Within r²SCAN+rVV10, triclinic C13H14BrNO [P-1] is found to have a mean Bader basin volume (C) of 9.7 Å³, a mean Bader basin volume (H) of 6.3 Å³, a mean Bader basin volume (O) of 15.7 Å³, a mean Bader basin volume (N) of 13.3 Å³ and a mean Bader basin volume (Br) of 38.4 Å³.
tetragonal SrHCl (strontium hydride chloride) [P4/nmm] was studied in DFT-r2SCAN, where its mean Bader basin volume (Sr) equals 18.2 Å³, its mean Bader basin volume (H) equals 11.4 Å³ and its mean Bader basin volume (Cl) equals 29.1 Å³.
monoclinic La1 Pd1 Sc1 Se3 [P2_1/m] was studied in DFT-r2SCAN, where its mean Bader basin volume (La) equals 21.4 Å³, its mean Bader basin volume (Pd) equals 18.9 Å³, its mean Bader basin volume (Sc) equals 10.8 Å³ and its mean Bader basin volume (Se) equals 28.3 Å³.
Within r²SCAN+rVV10, orthorhombic As2 Rb3 Tl3 [Cmcm] is found to have a mean Bader basin volume (Rb) of 29.3 Å³, a mean Bader basin volume (Tl) of 37.5 Å³ and a mean Bader basin volume (As) of 36.2 Å³.
Within DFT-r2SCAN, Np(P2S6)2 [I41/a] is found to have a mean Bader basin volume (Np) of 19.0 Å³, a mean Bader basin volume (P) of 10.4 Å³ and a mean Bader basin volume (S) of 29.8 Å³.
Within r²SCAN+rVV10, C12H12Cl4CuN2 [P-1] is found to have a mean Bader basin volume (N) of 13.2 Å³, a mean Bader basin volume (H) of 5.1 Å³, a mean Bader basin volume (Cu) of 12.3 Å³, a mean Bader basin volume (C) of 9.9 Å³ and a mean Bader basin volume (Cl) of 31.5 Å³.
Within r²SCAN+rVV10, monoclinic Cu2 Se5 Sr2 Th1 [C2/m] is found to have a mean Bader basin volume (Sr) of 19.4 Å³, a mean Bader basin volume (Cu) of 14.4 Å³, a mean Bader basin volume (Th) of 21.2 Å³ and a mean Bader basin volume (Se) of 31.5 Å³.
monoclinic C2 F1 Lu1 Na2 O6 [C2/c] was studied in DFT-r2SCAN, where its mean Bader basin volume (Na) equals 9.0 Å³, its mean Bader basin volume (Lu) equals 11.4 Å³, its mean Bader basin volume (C) equals 3.2 Å³, its mean Bader basin volume (O) equals 15.7 Å³ and its mean Bader basin volume (F) equals 15.5 Å³.
Within DFT-r2SCAN, trigonal Ca1 Cu2 Eu1 Sb2 [P-3m1] is found to have a mean Bader basin volume (Ca) of 14.5 Å³, a mean Bader basin volume (Eu) of 21.0 Å³, a mean Bader basin volume (Cu) of 19.1 Å³ and a mean Bader basin volume (Sb) of 35.2 Å³.
VWRh6 [P-6m2] was studied in DFT-r2SCAN, where its mean Bader basin volume (V) equals 9.2 Å³, its mean Bader basin volume (W) equals 12.9 Å³ and its mean Bader basin volume (Rh) equals 14.6 Å³.
orthorhombic B4 Ba2 Ir3 Rh2 [Fmmm] was studied in DFT-r2SCAN, where its mean Bader basin volume (Ba) equals 21.2 Å³, its mean Bader basin volume (Rh) equals 16.1 Å³, its mean Bader basin volume (Ir) equals 19.1 Å³ and its mean Bader basin volume (B) equals 8.5 Å³.
Within DFT-r2SCAN, orthorhombic Am2 Cu1 Rb1 S4 [Cmcm] is found to have a mean Bader basin volume (Rb) of 26.3 Å³, a mean Bader basin volume (Cu) of 13.4 Å³, a mean Bader basin volume (Am) of 20.4 Å³ and a mean Bader basin volume (S) of 28.8 Å³.
Within DFT-r2SCAN, monoclinic O6 Ru1 Sb1 Sr2 [P2_1/c] is found to have a mean Bader basin volume (Sr) of 15.5 Å³, a mean Bader basin volume (Ru) of 12.0 Å³, a mean Bader basin volume (Sb) of 8.9 Å³ and a mean Bader basin volume (O) of 12.5 Å³.
Within DFT-r2SCAN, Y4Cu7O16 [P-1] is found to have a mean Bader basin volume (Y) of 11.8 Å³, a mean Bader basin volume (Cu) of 9.1 Å³ and a mean Bader basin volume (O) of 11.8 Å³.
Within DFT-r2SCAN, tetragonal Ga2 Hf2 Y1 [P4/mbm] is found to have a mean Bader basin volume (Y) of 17.2 Å³, a mean Bader basin volume (Hf) of 19.9 Å³ and a mean Bader basin volume (Ga) of 23.1 Å³.
Within DFT-r2SCAN, trigonal Cu3 Mg1 Sc2 [P-3m1] is found to have a mean Bader basin volume (Sc) of 11.4 Å³, a mean Bader basin volume (Mg) of 6.0 Å³ and a mean Bader basin volume (Cu) of 23.1 Å³.
monoclinic Cd1 Cl6 K1 Pd1 [C2] was studied in r²SCAN+rVV10, where its mean Bader basin volume (K) equals 21.6 Å³, its mean Bader basin volume (Cd) equals 16.0 Å³, its mean Bader basin volume (Pd) equals 14.0 Å³ and its mean Bader basin volume (Cl) equals 31.4 Å³.
orthorhombic Ce2 O6 Th1 [Immm] was studied in DFT-r2SCAN, where its mean Bader basin volume (Ce) equals 15.1 Å³, its mean Bader basin volume (Th) equals 16.9 Å³ and its mean Bader basin volume (O) equals 12.9 Å³.
Within DFT-r2SCAN, tetragonal Fe1 Ni1 Ti2 [P4/mmm] is found to have a mean Bader basin volume (Ti) of 10.0 Å³, a mean Bader basin volume (Fe) of 16.4 Å³ and a mean Bader basin volume (Ni) of 16.8 Å³.
Within DFT-r2SCAN, Sr2GdRuO6 [P21/c] is found to have a mean Bader basin volume (Sr) of 16.6 Å³, a mean Bader basin volume (Gd) of 13.9 Å³, a mean Bader basin volume (Ru) of 9.7 Å³ and a mean Bader basin volume (O) of 13.7 Å³.
Within r²SCAN+rVV10, Y6GeTe5 [C2/m] is found to have a mean Bader basin volume (Y) of 17.1 Å³, a mean Bader basin volume (Ge) of 35.9 Å³ and a mean Bader basin volume (Te) of 40.7 Å³.
Within DFT-r2SCAN, orthorhombic Al1 Co1 Pu1 [Amm2] is found to have a mean Bader basin volume (Pu) of 20.7 Å³, a mean Bader basin volume (Co) of 20.3 Å³ and a mean Bader basin volume (Al) of 11.4 Å³.
Within DFT-r2SCAN, orthorhombic H5 Li1 Mg1 Na2 [Cmc2_1] is found to have a mean Bader basin volume (Na) of 9.7 Å³, a mean Bader basin volume (Li) of 3.7 Å³, a mean Bader basin volume (Mg) of 6.1 Å³ and a mean Bader basin volume (H) of 15.2 Å³.
Within DFT-r2SCAN, rhombohedral La3 Pt1 Rh8 [R-3m] is found to have a mean Bader basin volume (La) of 19.7 Å³, a mean Bader basin volume (Rh) of 17.3 Å³ and a mean Bader basin volume (Pt) of 20.9 Å³.
Within DFT-r2SCAN, monoclinic La6 Sc1 Zn2 [C2/m] is found to have a mean Bader basin volume (La) of 33.1 Å³, a mean Bader basin volume (Sc) of 17.9 Å³ and a mean Bader basin volume (Zn) of 29.8 Å³.
monoclinic Sb5 Sc6 Sn1 [C2/m] was studied in r²SCAN+rVV10, where its mean Bader basin volume (Sc) equals 12.3 Å³, its mean Bader basin volume (Sn) equals 37.7 Å³ and its mean Bader basin volume (Sb) equals 38.1 Å³.
rhombohedral Mn1 Rh4 Sc3 [R-3m] was studied in DFT-r2SCAN, where its mean Bader basin volume (Sc) equals 9.8 Å³, its mean Bader basin volume (Mn) equals 12.1 Å³ and its mean Bader basin volume (Rh) equals 21.4 Å³.
monoclinic Ca3 Cu2 Sr1 [C2/m] was studied in DFT-r2SCAN, where its mean Bader basin volume (Sr) equals 27.2 Å³, its mean Bader basin volume (Ca) equals 28.7 Å³ and its mean Bader basin volume (Cu) equals 39.2 Å³.
Within DFT-r2SCAN, SrAg2AuIn [Imm2] is found to have a mean Bader basin volume (Sr) of 20.0 Å³, a mean Bader basin volume (Ag) of 23.8 Å³, a mean Bader basin volume (Au) of 28.8 Å³ and a mean Bader basin volume (In) of 23.1 Å³.
Within DFT-r2SCAN, rhombohedral Ga4 Rh2 Ru1 Sr1 [R-3m] is found to have a mean Bader basin volume (Sr) of 20.1 Å³, a mean Bader basin volume (Ru) of 16.1 Å³, a mean Bader basin volume (Rh) of 21.4 Å³ and a mean Bader basin volume (Ga) of 15.7 Å³.
CaRh2IrGa4 [R-3m] was studied in DFT-r2SCAN, where its mean Bader basin volume (Ca) equals 14.6 Å³, its mean Bader basin volume (Rh) equals 20.5 Å³, its mean Bader basin volume (Ir) equals 18.2 Å³ and its mean Bader basin volume (Ga) equals 15.4 Å³.
Within DFT-r2SCAN, cubic Al1 Ga1 Sn1 [F-43m] is found to have a mean Bader basin volume (Ga) of 23.2 Å³, a mean Bader basin volume (Al) of 13.8 Å³ and a mean Bader basin volume (Sn) of 32.4 Å³.